Computed values

m-hafnium(IV) oxide, tin dopant on a hafnium site neighboring a fluorine dopant on an oxygen site, energetically preferred configuration in each charge state; r2SCAN meta-GGA (remark: not checked against measurements); Ω_rel for q = +1 with E_F at the valence-band maximum -0.5 Å^3; relaxation volume at charge +1, Fermi level at the bottom of the conduction band 0.4 Å^3; ∂E^f/∂ε_biax, (001) plane, tensile ε > 0, q = +1, E_F = VBM 32 meV/%; formation energy strain slope, uniaxial tension ∥ [100], q = +1, E_F − E_VBM = 0 38 meV/%